DFT results

When Fe6RhIr3 (space group P2_1/m, No. 11) is calculated with r2SCAN, the magnetisation is 2.02 T and the spin polarisation at Fermi level is -59 %.
We ran r2SCAN on WFeB2 (space group Amm2, No. 38) and found that its magnetisation is 0.70 T and its spin polarisation at Fermi level is -16 %.
When Cr3GaC2 (space group P63/mmc) is calculated with r2SCAN, the magnetisation is 0.41 T and the spin polarisation at Fermi level is -13 %.
When V5WAl2 (space group Pbam, No. 55) is calculated with r2SCAN, the magnetisation is 0.077 T and the spin polarisation at Fermi level is -2 %.